Computed values

InScO3 in P63/mmc / MACE-MPA-0 (machine-learned potential) / bulk modulus: 141 GPa
rock-salt TiN in Fm-3m / GFN1-xTB (tight binding) / bulk modulus: 237 GPa [experiment: bulk modulus = 277 GPa]
L12 Au3Ni / DFT (PBE) / bulk modulus: 158 GPa
antifluorite magnesium plumbide, fixed Mg2Sn cell / DFT (PBE) / bulk modulus: 43 GPa [experiment: unstrained Mg2Pb (Fm-3m): bulk modulus = 38.6 GPa (Voigt average from measured stiffnesses)]
ordered Na0.4Li0.6F in I4/mmm / PET-MAD-S 1.6 (machine-learned potential) / bulk modulus: 61 GPa
Ga3SbAs2 in P3m1 / MACE-MPA-0 (machine-learned potential) / bulk modulus: 52 GPa
zinc-blende tin carbide in F-43m / DFT (PBEsol) / bulk modulus: 134 GPa
BaBrI in F-43m, at a pressure of 4 GPa / DFT (PBEsol) / bulk modulus: 42 GPa
rock-salt hafnium mononitride / DFT (PBE) / bulk modulus: 273 GPa [experiment: bulk modulus = 260 GPa]
B2 lithium auride / PBE+D3(BJ) / bulk modulus: 73 GPa
Cu2CoAg in Pmmm / MACE-MPA-0 (machine-learned potential) / bulk modulus: 118 GPa
Fe6CoNi in P4/mmm / MACE-MPA-0 (machine-learned potential) / bulk modulus: 196 GPa
MnRu4 in R-3m / MACE-MPA-0 (machine-learned potential) / bulk modulus: 238 GPa
ordered GaP0.625As0.375 in Pm / GFN1-xTB (tight binding) / bulk modulus: 65 GPa
FePt2Ni in P4/mmm / DFT-LDA (remark: not the ground state) / bulk modulus: 263 GPa
ordered MnAs0.25P0.75 in P-6m2 / MACE-MPA-0 (machine-learned potential) (remark: doubtful: it relaxed to a cell whose proportions differ from the given one's by over 8%) / bulk modulus: 71 GPa